| Formula | System | Functional | Remark | Result |
|---|---|---|---|---|
| gaseous SbPhCl2⁻ | doublet, anion of: dichloro(phenyl)antimony | ωB97X-D3(BJ) | - | ZPE 2.519 eV |
| clean (100) surface of silicon with p(2×2) ordering of buckled dimers | Sn atom (in Cl2Sn; bonded to 2 Cl, and to Si of the surface) of reacted SnCl4 (split into Cl2Sn (on Si) and 2 × Cl (on Si)), coverage 0.85 × 10¹⁴ cm⁻² | r2SCAN ΔSCF on r2SCAN+rVV10 geometries | not checked against measurements; other products may be lower; less sure, as electrons probably drifted into a level that the hole pulls down | Sn 3d5/2 binding energy shift relative to Sn bonded to 4 Cl in gas-phase SnCl$_{4}$ -3.19 eV; final-state effect on the Sn 3d5/2 core-electron binding energy shift from Sn bonded to 4 Cl in gaseous SnCl$_{4}$ -2.54 eV |
| RuCp2 adsorbed on bare monoclinic HfO2(-111) | molecular adsorption, coverage 0.76 nm⁻² | HSE06-D3//r2SCAN+rVV10 | not checked against measurements | adsorption energy E$_{ads}$ (negative = exothermic) -1.04 eV |
| L12 TaRh$_{3}$ | relaxed using the r2SCAN functional | GGA-PBEsol | - | Fermi velocity averaged over the Fermi surface 6.14 ×10⁵ m/s |